Simulation summary

CrSeS (space group R3m) was studied in r2SCAN+rVV10, where its average Cr Bader charge equals 1.29 e, its average Se Bader charge equals -0.54 e and its average S Bader charge equals -0.75 e.
Hf2ZrZn (space group P4/mmm) was studied in r2SCAN, where its number of electrons in occupied 5d states per Hf atom equals 3.2, its E_F-referenced center of mass of the occupied Hf 5d partial DOS equals -1.69 eV, its number of electrons in occupied 4d states per Zr atom equals 3.1, its E_F-referenced center of mass of the occupied Zr 4d partial DOS equals -1.53 eV, its number of electrons in occupied 3d states per Zn atom equals 9.9 and its E_F-referenced center of mass of the occupied Zn 3d partial DOS equals -7.39 eV.
AgPtCl2F4 (space group C2/m) was studied in r2SCAN, where its absolute value of the spin moment μ_S at the Ag site (SOC included) equals 0.32 μB and its total spin mag. moment incl. SO coupling equals 0.87 μB per formula unit.
Within r2SCAN, SrCaPd2P2 (space group P-3m1) (remark: metallic, and in good metals electrons carry most of the heat) is found to have a K/μ of 2.28, a v_l of 5.01 km s⁻¹, a transverse speed of sound of 2.63 km s⁻¹, a v_m of 2.95 km s⁻¹, a Debye temperature (Θ_D) of 318 K and a κ_min of 0.75 W/(m·K).
Within r2SCAN, SrIrAs2 (space group Cmcm) is found to have a spectral reflectance R(λ) at 450 nm of 40 %, a spectral reflectance R(λ) at 550 nm of 38 %, a spectral reflectance R(λ) at 633 nm of 44 % and a spectral reflectance R(λ) at 650 nm of 45 %.
Mg5AgIn2Ga2 (space group P4/mbm) was studied in r2SCAN, where its perceptual lightness L* equals 92, its CIE 1976 a* coordinate equals -1, its b* coordinate in CIELAB colour space equals 4 and its C* equals 4.
MgPdTe (space group F-43m) was studied in r2SCAN, where its real part of the relative permittivity at 633 nm equals 11 and its ε_2 at 633 nm equals 6.1.
CaLaIn2 (space group Fm-3m) was studied in r2SCAN, where its formation energy per atom equals -0.62 eV/atom.
C11H15N3O7 (space group P-1) was studied in r2SCAN+rVV10, where its calculated smallest valence-to-conduction band separation at the same k-point equals 2.42 eV.
Within r2SCAN+rVV10, UHCl6 (space group P-1) is found to have an absolute value of the spin moment μ_S at the U site (SOC included) of 0.98 μB and a total spin mag. moment incl. SO coupling of 0.93 μB per formula unit.
Y3Pd2Au3 (space group P-62m) was studied in r2SCAN, where its bulk modulus K equals 99 GPa.
Within r2SCAN+rVV10, CaAg2HgCl6 (space group R3) is found to have an energy separation between the two highest valence bands of 0.00 eV.